{"compound": "polar Pca2₁ ZrO2 containing Gd on 6.25% of cation sites together with compensating O-site vacancies on 1.56% of O sites", "system": "(001) film with εxx = εyy = -1% in the film plane, one Zr30Gd2O63 SQS supercell, all polar units switched together via the tetragonal phase", "method": "r²SCAN+rVV10", "remark": "this method missed its lab check; real films switch at far lower fields", "intrinsic switching field from the maximum slope of the energy path, forward [MV/cm]": 7.2, "theoretical intrinsic coercivity from the steepest slope of the polarization-reversal path, backward [MV/cm]": 5.3}
{"compound": "adsorbed OH on fluorinated bixbyite-phase Y2O3(111) with a bridging F density of 3.1 nm⁻²", "system": "coverage 0.52 × 10¹⁴ cm⁻², molecular state", "method": "r²SCAN+rVV10", "remark": "the gap nearly closes, so it's sensitive to the cell and method; a bond of the surface opens", "deformation energy of the surface [eV]": 1.94, "E_def(adsorbate) [eV]": 0.01, "interaction term of the adsorption energy, with adsorbate and surface in their deformed geometries [eV]": -3.92, "non-local van der Waals contribution to the adsorption energy [eV]": -0.10, "change in vibrational zero-point energy (ZPE) due to adsorption [eV]": 0.12, "highest harmonic vibrational frequency of the adsorbate [cm⁻¹]": 3855}
{"compound": "the gas-phase reaction ZrFCl3 → ZrCl3 + F", "method": "PBE0-D3(BJ)", "remark": "not checked against measurements", "bond dissociation enthalpy at 298 K [kJ mol⁻¹]": 619.1, "entropy of reaction at 298 K and 1 bar [J/(mol K)]": 135}
{"compound": "gas-phase dissociative ionization e⁻ + GaMe(Me-amd) → Ga(Me-amd) + CH3⁺ + 2 e⁻", "system": "Me-amd: N,N'-dimethylacetamidinato", "method": "B2GP-PLYP-D3(BJ)//ωB97X-D3(BJ)", "remark": "not checked against measurements", "0 K thermochemical threshold energy [eV]": 11.04}